Calculated properties

r²SCAN+SOC run on YTi2Ir2 in I4/mmm finished: density of states within about 0.2 eV of the Fermi energy = 0.888 states/eV per atom
GAM run on Ga2Ta4C in Pbam, (100) surface plane, t_film = 3.6 Å finished: density of states within about 0.2 eV of the Fermi energy = 1.242 states/eV per atom
DFT (LDA) run on RuCaP in P4/nmm finished: density of states within about 0.2 eV of the Fermi energy = 0.676 states/eV per atom
r²SCAN+D3(BJ)-ATM run on In2Ga3N3As2 in Cm finished: density of states within about 0.2 eV of the Fermi energy = 0.059 states/eV per atom
hybrid DFT (HSE06) run on La4Ba2As3N2 in I4/mmm, (101) surface plane, t_film = 14.3 Å finished: density of states within about 0.2 eV of the Fermi energy = 0.239 states/eV per atom
DFT (PBEsol) run on In8Se, (100) film, about 11 Å thick, with Ga for the outermost In finished: density of states within about 0.2 eV of the Fermi energy = 0.411 states/eV per atom
r²SCAN+rVV10 run on Pd2Ni2Zn3 in R-3m finished: density of states within about 0.2 eV of the Fermi energy = 0.485 states/eV per atom
DFT (LDA) run on Fe, (0001)-cut slab, about 8 Å thick, with nickel in place of the outermost iron finished: density of states within about 0.2 eV of the Fermi energy = 1.228 states/eV per atom, spin polarisation of the electronic states near the Fermi level = -3.90 %, maximum atom-resolved spin moment = 2.049 μB
DFT (PBEsol) run on AlNb4SiC2 in P-6m2, (11-20) surface plane, t_film = 4.7 Å finished: density of states within about 0.2 eV of the Fermi energy = 0.501 states/eV per atom
EV93 run on NiIr2 in Immm, (110) surface plane, t_film = 13.0 Å finished: density of states within about 0.2 eV of the Fermi energy = 1.216 states/eV per atom
mBEEF run on Ga2PdRu in P4/mmm, (110) surface plane, t_film = 8.6 Å finished: density of states within about 0.2 eV of the Fermi energy = 0.396 states/eV per atom
r²SCAN+SOC run on RhLa2Se in R-3m, (11-20) surface plane, t_film = 8.2 Å (remark: doubtful: the average over energy may be far from the value at the Fermi level itself, and can even change the other way) finished: density of states within about 0.2 eV of the Fermi energy = 0.686 states/eV per atom
DFT (PBEsol) run on GaCu2RhSc4 in R-3m, (10-10) surface plane, t_film = 5.3 Å finished: density of states within about 0.2 eV of the Fermi energy = 0.804 states/eV per atom
DFT (r2SCAN) run on Cu2Ag5 in I4/mmm, (110) surface plane, t_film = 10.0 Å finished: density of states within about 0.2 eV of the Fermi energy = 0.309 states/eV per atom
DFT (r2SCAN) run on PtNiAgAl3 in P3m1, (11-20) surface, 5.8 Å film finished: density of states within about 0.2 eV of the Fermi energy = 0.401 states/eV per atom
DFT (PBEsol) run on CrV in Imma, (001) surface plane, t_film = 8.3 Å finished: density of states within about 0.2 eV of the Fermi energy = 0.972 states/eV per atom
DFT (r2SCAN) run on SnCu2Zr in P63/mmc, (10-10) surface plane, t_film = 3.7 Å finished: density of states within about 0.2 eV of the Fermi energy = 0.345 states/eV per atom
PBEsol+SOC run on MnMoV2 in Fm-3m, (110) surface plane, t_film = 6.2 Å finished: density of states within about 0.2 eV of the Fermi energy = 1.170 states/eV per atom, maximum atom-resolved spin moment = 1.633 μB, magnitude of the largest atomic orbital magnetic moment = 0.009 μB
r²SCAN+rVV10 run on SrMgLaIn in F-43m, (110) surface, 11.2 Å film finished: density of states within about 0.2 eV of the Fermi energy = 0.800 states/eV per atom
MS-PBEl run on RuHf2Ge2 in P4/mbm finished: density of states within about 0.2 eV of the Fermi energy = 0.302 states/eV per atom
r²SCAN+D3(BJ) run on Zr4N3 in I4/mmm, (100) surface, 4.5 Å film finished: density of states within about 0.2 eV of the Fermi energy = 0.447 states/eV per atom
r²SCAN+SOC run on Nb2CN in P63/mmc finished: density of states within about 0.2 eV of the Fermi energy = 0.355 states/eV per atom
DFT (r2SCAN) run on PdPtGe in P63mc, (10-10) surface, 7.1 Å film finished: density of states within about 0.2 eV of the Fermi energy = 0.496 states/eV per atom
DFT (LDA) run on Sc3Rh2In3 in P-62m finished: density of states within about 0.2 eV of the Fermi energy = 0.669 states/eV per atom